According to r2SCAN+rVV10, tetragonal BeCo2Si (space group P4/mmm) has an energy of formation of -0.4 eV per atom.